First-principles data

Q: What does rev-vdW-DF2 give for the midpoint configuration between AbC AcB and AbC BaC in antiparallel-stacked bilayer SnSe2 (sites lettered from the bottom, anions in capitals) (remark: not checked against measurements; sensitive to the choice of valence shells)?
A: The energy relative to AbC AcB stacking is 25.88 meV per unit cell and the interlayer spacing between the facing atomic planes is 3.060 Å.

Q: What does PBEsol on HSE06 geometries give for interstitial Fe in monoclinic HfO2 (space group P21/c) (charge +2, spin 2, about Ci symmetry, nucleus: Hf with 7 O at 2.03 to 2.24 Å, 3.79 Å from the atom with the most spin, mean of 2 alike)?
A: The net spin on the atom (in its Voronoi cell) is 0.007 electrons.

Q: What does B2GP-PLYP-D3(BJ)//ωB97X-D3(BJ) give for GeCl2⁻ formation by DEA to GeCl2(py) with loss of pyridine in the gas phase (py: pyridine) (remark: not checked against measurements)?
A: The thermochemical threshold energy at 0 K is -0.36 eV.

Task: estimate the rev-vdW-DF2 result for the WBr5 adsorbate on W(110) (remark: this method missed its lab check; some starts fell apart, so it may be short-lived).
Answer: adsorption energy (negative if bound) -6.15 eV and formation energy (against W(s), HBr(g) and H2(g)) -7.07 eV

Task: estimate the rev-vdW-DF2 result for P_S in free-standing monolayer 1T-SnS2 (remark: a lower bound, as the guest's own compounds aren't counted; not checked against measurements).
Answer: formation energy when neutral (Sn-rich, with P from black P) 1.68 eV and formation energy when neutral (S-rich, with P from black P) 2.24 eV

Q: What does rev-vdW-DF2 give for Si(CH3)(N(C(CH3)(NCH3))(CH3))(ads) on copper (111)?
A: The net Bader charge on the adsorbate is 0.15 e, the work function change on adsorption (one adsorbate per 0.9 nm²) is -1.57 eV and the highest harmonic wavenumber of the adsorbate is 3071 cm-1.

Task: estimate the RPBE ΔSCF on r2SCAN+rVV10 geometries result for a C atom (bonded to H, C and S, and to Al of the surface; one of 2 alike) of intact adsorbed thiophene on bare NiAl (110) substrate (coverage 1.08 per nm²) (remark: not checked against measurements).
Answer: core-level C 1s binding-energy shift (relative to C bonded to H, C and S in gaseous thiophene, after adding the adsorbate-free surface's work function) -2.10 eV

Q: What does RPBE//rev-vdW-DF2 give for the reaction CH3CH2C(O)CHCHCCHCH* + O* → CH3CH2C(O)CCHCCHCH* + OH* on Mo(110) (remark: not checked against measurements)?
A: The reaction energy (each species adsorbed separately) is 0.59 eV.

Q: What does RPBE on r2SCAN geometries give for Ir-for-Ta substitution in amorphous Ta50N32O18 (mean over sites) (remark: not checked against measurements; a learned potential made the glass; some hops end in hardly any well; other atoms move most in some hops; sites were chosen for an easy hop of the host's atom)?
A: The barrier to hop into a neighbouring Ta vacancy is 2.85 eV.

Q: What does rev-vdW-DF2 give for MoOI3(ads) → MoOI2(ads) + I(ads) on Si-terminated tetragonal MoSi2(112) (remark: this method missed its lab check; the saddle has no imaginary mode on a rigid slab; the barrier may be too low, as DFT didn't follow the whole path)?
A: The activation barrier from the adsorbed reactant is 0.32 eV.

Q: What does transition-state theory with Eckart tunneling on CCSD(T)//ωB97X-D3(BJ) give for the gas-phase insertion WF6 + SiCl2 → W(SiCl2F)F5 (remark: the same calculation in ωB97M-V missed its lab check on rates; may be far slower at low pressure; its basis overbinds saddles with such heavy atoms, so the barrier is probably too low)?
A: The log10 of the rate constant in cm³ molecule⁻¹ s⁻¹ (100 °C, high-pressure limit) is -21.2, the log10 of the rate constant in cm³ molecule⁻¹ s⁻¹ (200 °C, high-pressure limit) is -19.7, the log10 of the rate constant in cm³ molecule⁻¹ s⁻¹ (300 °C, high-pressure limit) is -18.8 and the log10 of the rate constant in cm³ molecule⁻¹ s⁻¹ (400 °C, high-pressure limit) is -18.1.

Q: What does rev-vdW-DF2 with spin-orbit coupling give for parallel-stacked bilayer WS2 in AbA BcB registry (at +2% biaxial strain, sites lettered from the bottom, anions in capitals) (remark: not checked against measurements)?
A: The valence band maximum relative to the vacuum above (at Γ) is -5.459 eV, the share of the valence band maximum on layer 1 from the bottom is 46 %, the share of the valence band maximum on layer 2 from the bottom is 55 %, the conduction band minimum relative to the vacuum above (at K) is -4.519 eV, the share of the conduction band minimum on layer 1 from the bottom is 100 % and the share of the conduction band minimum on layer 2 from the bottom is 0.00 %.

Q: What does DD-RSH-CAM give for interstitial W in ZnTe (space group F-43m) (remark: a lower state may be missing; this method missed its lab check on levels)?
A: The emission width at 300 K (hole capture at charge 0) is 0.26 eV.

Task: estimate the DFT-PBEsol result for the bcc Mo(110) / 3 atomic planes of N-terminated rock-salt TiN(111) / bcc W(110) junction (listed from the bottom up, matched at 10:9:10 surface cells, strained by up to 1.1%, close-packed rows parallel) (remark: the same calculation in r2SCAN missed its lab check; an idealized interface).
Answer: work of adhesion (between the lower Mo and the TiN) 5.07 J/m² and work of adhesion (between the TiN and the upper W) 5.32 J/m²

Q: What does RPBE//r2SCAN+rVV10 give for the etch step *TiCl2 + *O + HF(g) + H2O(g) → *TiCl2-F + *O-H + H2O(g) (HF splitting its H-F bond over TiCl2 and O, with H2O as the proton's relay) on TiO2(110) (rutile, chlorinated, terminal Cl: 2.6 nm⁻², bridging Cl: 2.6 nm⁻²) (at a site where one Ti atom starts bonded to O at 1.83, O at 1.84, O at 1.96, O at 2.01, Cl at 2.47, Cl at 2.50 Å, 1.15 nm² cell) (remark: not checked against measurements; includes the strain of a crowded layer; other bonds change too; sensitive to the slab's thickness; the product isn't quite the equation's)?
A: The reaction energy (from the separated reactants to the separated products) is 0.23 eV, the reaction energy (from the separated reactants to the adsorbed products, before desorption) is -0.13 eV and the desorption energy of the gaseous product is 0.36 eV.

Task: estimate the PBE0-D3(BJ)//ωB97X-D3(BJ) result for the gas-phase dissociative ionization e⁻ + ZrEt4 → ZrEt3⁺ (rearranged) + C2H5 + 2 e⁻ (remark: not checked against measurements).
Answer: thermochemical threshold energy at 0 K 7.70 eV